Simulation summary

Within r2SCAN meta-GGA, LiNbO3-type LiUO$_3$ is found to have a mean atomic volume of 12.8 Å^3/atom. Within r2SCAN+U, the indium vanadium fluoride In$_4$VF$_7$ [Cm] is found to have a mean atomic volume of 19.1 Å^3/atom. Within r2SCAN meta-GGA, Ba$_2$CdTl$_3$ intermetallic [P3m1] is found to have a mean atomic volume of 34.5 Å^3/atom. Within HSEsol, LuGeCl$_7$ [R$\bar{3}$] is found to have a mean atomic volume of 39.5 Å^3/atom.